Computed values

When an O atom (bonded to 2 In and 2 Zn at 1.97 to 2.12 Å) in amorphous oxide with a metal composition of In:Ga:Zn = 1:3:6 (defect-free, melt-quenched sample 6) is calculated with LAK on r2SCAN geometries (remark: such values missed their lab check; a learned potential made the glass), the quadrupole coupling C_Q of ¹⁷O is -2.72 MHz.

We ran LAK on r2SCAN geometries on an O atom (bonded to 1 In, 1 Ga and 1 Zn at 1.84 to 2.13 Å) in amorphous In-Ga-Zn oxide (In:Ga:Zn = 1:2:1) (defect-free, quenched sample 5) (remark: such values missed their lab check; a learned potential made the glass) and found that its quadrupole coupling C_Q of ¹⁷O is 4.37 MHz.